Computed values

ZrTa₅Mo₆ [Immm] by BLYP (remark: doubtful: it includes the strain energy of another functional's geometry) => formation energy per atom -0.13 eV atom⁻¹
MnGeTe3 [R-3], sheet, 1 layer by r²SCAN+rVV10 => formation energy per atom -0.19 eV atom⁻¹
SrMgAg₂Ga₂ [P3̄m1] by PET-OMat-S (machine-learned potential) => formation energy per atom -0.32 eV atom⁻¹
ordered CuAlSTe₀.₇₅Se₀.₂₅ [Pm] by HSE06 => formation energy per atom -0.69 eV atom⁻¹
MoRu₃Ni₂ [Amm2] by PET-OMat-S (machine-learned potential) => formation energy per atom 0.04 eV atom⁻¹
V₃Al [P4/mmm] by PET-OMat-S (machine-learned potential) => formation energy per atom -0.16 eV atom⁻¹
Cr₆RuPd [Pm3̄] by PBEsol => formation energy per atom 0.14 eV atom⁻¹
MgIn₂P₂ [P6₃/mmc] by HSE06 (remark: doubtful: it includes the strain energy of another functional's geometry) => formation energy per atom -0.37 eV atom⁻¹